DFT results

* ordered GaSe₀.₅S₀.₅ [R3m, #160], freestanding sheet, 3 layers thick: PBE+D3(BJ) mean distance to the nearest neighbour 2.419 Å, height between the outermost atoms 20.38 Å, mean spacing of the layers 7.829 Å
* CdSnPSb [R3m], (11-20) surface, 8.7 Å film: GGA-PBE mean distance to the nearest neighbour 2.592 Å, distance between the film's outermost nuclei 7.243 Å, shortest distance between two atoms 2.434 Å
* PdNiGe [Pmn21], (100) surface, 7.8 Å film: GGA-PBEsol mean distance to the nearest neighbour 2.406 Å, distance between the film's outermost nuclei 6.520 Å, shortest distance between two atoms 2.326 Å
* CuAlTe2 [I-42d], (110) surface, 4.3 Å film: GGA-PBE mean distance to the nearest neighbour 2.559 Å, distance between the film's outermost nuclei 3.157 Å, shortest distance between two atoms 2.515 Å
* TiTaSiGe(100) surface [Pmn2₁, #31], 5.2 Å slab: GGA-PBE mean distance to the nearest neighbour 2.529 Å, distance between the film's outermost nuclei 4.161 Å, shortest distance between two atoms 2.427 Å
* tin zinc oxide (Sn₂ZnO₃) [P2₁/m, #11], freestanding sheet, 2 layers thick: PBE+D3(BJ) mean distance to the nearest neighbour 2.098 Å, height between the outermost atoms 7.218 Å, mean spacing of the layers 4.043 Å
* Cu(111) surface, 10.3 Å slab: GGA-PBEsol mean distance to the nearest neighbour 2.510 Å, distance between the film's outermost nuclei 8.193 Å, shortest distance between two atoms 2.510 Å
* titanium niobium nitride (Ti₂NbN₃) [Immm, #71], (001)-oriented surface, 18.3 Å slab: GGA-PBE mean distance to the nearest neighbour 2.106 Å, distance between the film's outermost nuclei 16.81 Å, shortest distance between two atoms 2.010 Å